YInGeS4 [P21, monoclinic] by r2SCAN+rVV10 → mean Bader effective charge Q_B of Y 2.04 e, mean Bader effective charge Q_B of In 0.76 e, mean Bader effective charge Q_B of Ge 1.37 e, mean Bader effective charge Q_B of S -1.04 e
K3CuCl5 [I422] by r2SCAN+U+rVV10 → mean Bader effective charge Q_B of K 0.86 e, mean Bader effective charge Q_B of Cu 0.98 e, mean Bader effective charge Q_B of Cl -0.72 e
RbFe2Te3 [Cmcm, orthorhombic] by r2SCAN+rVV10 → mean Bader effective charge Q_B of Rb 0.82 e, mean Bader effective charge Q_B of Fe 0.62 e, mean Bader effective charge Q_B of Te -0.69 e
Mg2Au2Zn [P4/mbm, tetragonal] by r²SCAN → mean Bader effective charge Q_B of Mg 1.60 e, mean Bader effective charge Q_B of Au -1.70 e, mean Bader effective charge Q_B of Zn 0.19 e
CsPuSeF2 [Cmcm, orthorhombic] by r2SCAN+rVV10 → mean Bader effective charge Q_B of Cs 0.89 e, mean Bader effective charge Q_B of Pu 1.95 e, mean Bader effective charge Q_B of Se -1.25 e, mean Bader effective charge Q_B of F -0.80 e
C17H10F4N2 [P-1, triclinic] by r2SCAN+rVV10 → mean Bader effective charge Q_B of C 0.28 e, mean Bader effective charge Q_B of H 0.06 e, mean Bader effective charge Q_B of N -1.30 e, mean Bader effective charge Q_B of F -0.68 e
CsMnBr2Cl [P4/mmm, tetragonal] by r2SCAN+U+rVV10 → mean Bader effective charge Q_B of Cs 0.85 e, mean Bader effective charge Q_B of Mn 1.41 e, mean Bader effective charge Q_B of Br -0.74 e, mean Bader effective charge Q_B of Cl -0.78 e
RbCe2Br6 [C2/c, monoclinic] by r2SCAN+U → mean Bader effective charge Q_B of Rb 0.88 e, mean Bader effective charge Q_B of Ce 1.81 e, mean Bader effective charge Q_B of Br -0.75 e
BeSnP2 [I-42d] by r²SCAN → mean Bader effective charge Q_B of Be 1.60 e, mean Bader effective charge Q_B of Sn 1.01 e, mean Bader effective charge Q_B of P -1.31 e
LaPtCu4 [F-43m] by r²SCAN → mean Bader effective charge Q_B of La 1.43 e, mean Bader effective charge Q_B of Pt -0.98 e, mean Bader effective charge Q_B of Cu -0.11 e
V9Fe3Ga4 [Pm, monoclinic] by r²SCAN → mean Bader effective charge Q_B of V 0.55 e, mean Bader effective charge Q_B of Fe -0.48 e, mean Bader effective charge Q_B of Ga -0.87 e
ScPdCuSn [F-43m] by r²SCAN → mean Bader effective charge Q_B of Sc 1.56 e, mean Bader effective charge Q_B of Pd -1.08 e, mean Bader effective charge Q_B of Cu -0.40 e, mean Bader effective charge Q_B of Sn -0.08 e
ordered Cs0.625K0.375I [R-3m, rhombohedral] by r2SCAN+rVV10 → mean Bader effective charge Q_B of Cs 0.81 e, mean Bader effective charge Q_B of K 0.84 e, mean Bader effective charge Q_B of I -0.82 e
MgCo(OH)2Cl2 [P3m1] by r2SCAN+U+rVV10 → mean Bader effective charge Q_B of Mg 1.76 e, mean Bader effective charge Q_B of Co 1.37 e, mean Bader effective charge Q_B of O -1.38 e, mean Bader effective charge Q_B of H 0.59 e, mean Bader effective charge Q_B of Cl -0.78 e
La3Y3Si4 [Amm2, orthorhombic] by r²SCAN → mean Bader effective charge Q_B of La 0.76 e, mean Bader effective charge Q_B of Y 1.46 e, mean Bader effective charge Q_B of Si -1.66 e
Y(HSeO3)(SeO3)·2H2O [P212121, orthorhombic] by r2SCAN+rVV10 → mean Bader effective charge Q_B of Y 2.33 e, mean Bader effective charge Q_B of H 0.63 e, mean Bader effective charge Q_B of Se 2.10 e, mean Bader effective charge Q_B of O -1.21 e
Sc4NiPt2Zn [R-3m] by r²SCAN → mean Bader effective charge Q_B of Sc 1.60 e, mean Bader effective charge Q_B of Ni -1.13 e, mean Bader effective charge Q_B of Pt -2.26 e, mean Bader effective charge Q_B of Zn -0.74 e
CaAl2SiO6 [P21/c, monoclinic] by r²SCAN → mean Bader effective charge Q_B of Ca 1.61 e, mean Bader effective charge Q_B of Al 2.58 e, mean Bader effective charge Q_B of Si 3.33 e, mean Bader effective charge Q_B of O -1.68 e
Cs2TlTeSe [P21/m, monoclinic] by r2SCAN+rVV10 → mean Bader effective charge Q_B of Cs 0.76 e, mean Bader effective charge Q_B of Tl 0.34 e, mean Bader effective charge Q_B of Te -0.76 e, mean Bader effective charge Q_B of Se -1.11 e
TlFeOsO6 [P312] by r2SCAN+U → mean Bader effective charge Q_B of Tl 1.66 e, mean Bader effective charge Q_B of Fe 1.94 e, mean Bader effective charge Q_B of Os 2.58 e, mean Bader effective charge Q_B of O -1.03 e
ScTa6Sn6 [P6/mmm, hexagonal] by r²SCAN → mean Bader effective charge Q_B of Sc 1.51 e, mean Bader effective charge Q_B of Ta 0.44 e, mean Bader effective charge Q_B of Sn -0.69 e
AuNb2Te4 [C2/m, monoclinic] by r2SCAN+rVV10 → mean Bader effective charge Q_B of Au -0.15 e, mean Bader effective charge Q_B of Nb 1.01 e, mean Bader effective charge Q_B of Te -0.47 e
LiTlThS3 [Cmcm, orthorhombic] by r2SCAN+rVV10 → mean Bader effective charge Q_B of Li 0.87 e, mean Bader effective charge Q_B of Tl 0.65 e, mean Bader effective charge Q_B of Th 2.35 e, mean Bader effective charge Q_B of S -1.29 e
TlRhUSe3 [Cmcm] by r2SCAN+rVV10 → mean Bader effective charge Q_B of Tl 0.60 e, mean Bader effective charge Q_B of Rh -0.16 e, mean Bader effective charge Q_B of U 1.81 e, mean Bader effective charge Q_B of Se -0.75 e